Computed values

At the r2SCAN + one-dimensional multiphonon theory with HSE06 coupling level, an Ag interstitial in monoclinic hafnium(IV) oxide (M_tot = 1 μ_B at q = +2, M_tot = 0 μ_B at q = +1) (remark: one vibration describes it poorly; the host also self-traps holes; from an extrapolated curve; such values missed their lab check badly, and real capture can be far faster) shows a hole capture cross-section σp at 300 K via direct multiphonon emission, defect charge q = +1 before capture of 8.3e-18 cm².

At the HISS + one-dimensional multiphonon theory with HSE06 coupling level, the C self-interstitial in 4H-carborundum (M_tot = 2 μ_B at q = 0, M_tot = 1 μ_B at q = -1, metastable state at q = -1) (remark: the spin is unsure; such values missed their lab check badly, and real capture can be far faster) shows an electron capture cross-section σn at 300 K via direct multiphonon emission, defect charge q = 0 before capture of 1.8e-15 cm².

According to HISS + one-dimensional multiphonon theory with HSE06 coupling, Au on the Ga site in alpha-gallium mononitride (M_tot = 3 μ_B at q = +1, M_tot = 2 μ_B at q = 0) (remark: such values missed their lab check badly, and real capture can be far faster) has a hole capture cross-section σp at 300 K via direct multiphonon emission, defect charge q = 0 before capture of 1.8e-16 cm².

At the HSE06 + one-dimensional multiphonon theory level, an In vacancy defect in indium gallium zinc oxide (P2/m) (cation-ordered model, 6-fold O-coordinated In site, mean neighbour distance 2.19 Å, spin moment 1 μB at charge 0 and 2 μB at charge -1, higher-energy local minimum at charge 0) (remark: may be a broken-symmetry spin state; one charge is never the lowest (negative U); the carrier changes its orbital on the way; from an extrapolated curve; other routes probably dominate; near or past the s-wave limit, so it only shows fast capture; such values missed their lab check badly, and real capture can be far faster) shows a hole capture cross-section σp at 300 K via direct multiphonon emission, defect charge q = -1 before capture of 3.4e-15 cm², a hole capture cross-section σp at 150 K via direct multiphonon emission, defect charge q = -1 before capture of 2.4e-15 cm², a hole capture cross-section σp at 450 K via direct multiphonon emission, defect charge q = -1 before capture of 3.8e-15 cm², a hole capture coefficient Cp at 300 K by direct multiphonon capture, initial charge state -1 of 2.8e-08 cm³/s and an Ea(σp) near 300 K, q = -1 before capture of 0.01 eV.

According to HSE06 + one-dimensional multiphonon theory, Ir on the Si site in β-trisilicon tetranitride (M_tot = 1 μ_B at q = -2, M_tot = 0 μ_B at q = -3, metastable state at q = -2) (remark: the spin is unsure; one vibration describes it poorly; the repulsion is overstated; depends on where the coupling is taken; such values missed their lab check badly, and real capture can be far faster) has an electron capture cross-section σn at 300 K via direct multiphonon emission, defect charge q = -2 before capture of 3.5e-20 cm², an electron capture cross-section σn at 150 K via direct multiphonon emission, defect charge q = -2 before capture of 9.6e-22 cm², an electron capture cross-section σn at 450 K via direct multiphonon emission, defect charge q = -2 before capture of 2.1e-19 cm², an electron trapping coefficient at 300 K via direct multiphonon emission, trap charge state -2 prior to capture of 4.9e-13 cm³/s and a local Arrhenius activation energy of the electron-capture cross-section σn at about 300 K, trap charge -2 before capture of 0.12 eV.

At the HISS + one-dimensional multiphonon theory with HSE06 coupling level, interstitial C in α-quartz SiO2 (P3221) (net spin 1 μB at charge +1 and 0 μB at charge 0) (remark: one charge is never the lowest (negative U); the same atoms are lower as another defect; such values missed their lab check badly, and real capture can be far faster) shows a hole capture cross-section σp at 300 K via direct multiphonon emission, defect charge q = 0 before capture of 1e-21 cm².

At the HISS + one-dimensional multiphonon theory with HSE06 coupling level, Cr on the Al site in alpha-aluminum(III) oxide (M_tot = 3 μ_B at q = 0, M_tot = 4 μ_B at q = -1) (remark: the carrier changes its orbital on the way; from an extrapolated curve; such values missed their lab check badly, and real capture can be far faster) shows an electron capture cross-section σn at 300 K via direct multiphonon emission, defect charge q = 0 before capture of 7.9e-18 cm².

According to HSE06 + one-dimensional multiphonon theory, Mg on a lattice site in c-elemental silicon (M_tot = 1 μ_B at q = -1, M_tot = 0 μ_B at q = -2) (remark: from an extrapolated curve; other routes probably dominate; such values missed their lab check badly, and real capture can be far faster) has a hole capture cross-section σp at 300 K via direct multiphonon emission, defect charge q = -2 before capture of 9.4e-21 cm², a hole capture cross-section σp at 150 K via direct multiphonon emission, defect charge q = -2 before capture of 3.9e-22 cm², a hole capture cross-section σp at 450 K via direct multiphonon emission, defect charge q = -2 before capture of 1.3e-19 cm², a hole capture coefficient Cp at 300 K by direct multiphonon capture, initial charge state -2 of 1.5e-13 cm³/s and an Ea(σp) near 300 K, q = -2 before capture of 0.16 eV.